We ran the Bethe-Salpeter equation (on r2SCAN's bands) on sodium disilicate (Cc, #9) (gap: G0W0) and found that its BSE binding energy of the lowest singlet exciton is 1.071 eV.